{"compound": "gas-phase silylation WH2Cp2 + SiH4 → WH2(SiH3)Cp + CpH", "method": "ωB97X-D3(BJ)", "H-C distance (new bond, second product) [Å]": 1.11, "second-product Mayer bond order for the newly created H–C bond": 0.92}
{"compound": "product complex of the gas-phase silylation RhCp(CO)2 + SiH4 → Rh(SiH3)(CO)2 + CpH", "system": "spin singlet", "method": "ωB97X-D3(BJ)", "H–C distance (bond formed in the reaction) [Å]": 1.10, "H-C Mayer bond order (bond formed by the reaction)": 0.96}